Rb3Ce3ZrSe8 [R-3m]
functional: r2SCAN+rVV10
net spin moment: 0.20 μB/atom

Rb3Ag2O4 [Cmcm]
functional: DFT-r2SCAN
average QTAIM charge of Rb: 0.83 e
average QTAIM charge of Ag: 0.89 e
average QTAIM charge of O: -1.07 e

K3Ce3TiSe8 [R-3m]
functional: r2SCAN+rVV10
net spin moment: 0.20 μB/atom

Mg2Au4Ga [C2/m]
functional: DFT-r2SCAN
electronic density of states N(E_F) with SO coupling: 0.29 per eV per atom

MgZrCoRh [F-43m]
functional: DFT-r2SCAN
shear modulus: 59.6 GPa
Young's modulus E: 155 GPa
Poisson ratio (ν): 0.30
crystal density: 7.36 g cm⁻³
modulus of hydrostatic compression: 131 GPa
A^U: 0.18

CsTl2NbF8 [P2/m]
functional: DFT-r2SCAN
enthalpy of formation: -2.85 eV atom⁻¹

Tm5Co4Si14 [P21/c]
functional: DFT-r2SCAN
average Bader volume of Tm: 14.3 Å3
average Bader volume of Co: 13.3 Å3
average Bader volume of Si: 16.8 Å3

Co5NiPt2 [Pbam]
functional: DFT-r2SCAN
enthalpy of formation: -0.08 eV atom⁻¹

CaAu2SnSe4 [I222]
functional: r2SCAN with spin–orbit coupling
energy separation of the spin-split valence bands: 21 meV
linear-in-k valence-band spin-splitting parameter: 0.14 eV Å
conduction-band spin splitting: 2 meV
k-linear conduction-band spin-splitting coefficient: 0.17 eV Å

CaIr2Al4 [Pnma]
functional: DFT-r2SCAN
electronic density of states N(E_F) with SO coupling: 0.48 per eV per atom
SOC-corrected cohesive energy: 4.90 eV atom⁻¹

Rb3UO4 [Cmmm]
functional: DFT-HSE06
max. abs. magnetic moment per U atom (within atomic spheres): 0.82 μ_B

Ni2Mn3O8 [Pmn21]
functional: r2SCAN+U
electron density-of-states effective mass: 1.7 m_0
conduction-band effective DOS at 300 K: 5.7e+19 cm^-3
separation between the lowest conduction band and the next one of the same spin: 0.00 eV
separation between the spin-up and spin-down conduction band minima: 0.55 eV
hole mass: 8.9 m_0
valence-band density-of-states effective mass: 11 m_0

Cu6Zn8Ge [R-3]
functional: DFT-r2SCAN
ε_1 at 633 nm: -15
imaginary dielectric function ε_2(633 nm): 19

CsBe2VF8 [R-3]
functional: r2SCAN+U
Cs 5p electron count per atom (filled states): 5.9
centre of gravity of the occupied Cs 5p states with respect to the top of the valence band: -6.03 eV
V 3d electron count per atom (filled states): 2.9
centre of gravity of the occupied V 3d states with respect to the top of the valence band: -2.21 eV
F 2p electron count per atom (filled states): 5.6
centre of gravity of the occupied F 2p states with respect to the top of the valence band: -4.38 eV

Tl2CuPu3O12 [C2/m]
functional: DFT-r2SCAN
E(VB) − E(VB−1) in the spin channel of the valence-band maximum: 0.31 eV

Sc3OS [Cmcm]
functional: DFT-r2SCAN
oxygen electric field gradient (V_zz): 1.57 ×10²¹ V/m²
electric field gradient asymmetry η at the oxygen nucleus: 0.80
absolute value of the nuclear quadrupole coupling constant of oxygen: 0.974 MHz
maximum oxygen nuclear quadrupole resonance (NQR) frequency: 0.266 MHz
sulfur electric field gradient (V_zz): -1.83 ×10²¹ V/m²
electric field gradient asymmetry η at the sulfur nucleus: 0.02